Computed values

ordered Hf0.6Zr0.4N in R-3m / MACE-MPA-0 (machine-learned potential) / formation energy -1.80 eV per atom
ScInAlGaN4 in Imma / PET-MAD-S 1.6 (machine-learned potential) / formation energy -0.88 eV per atom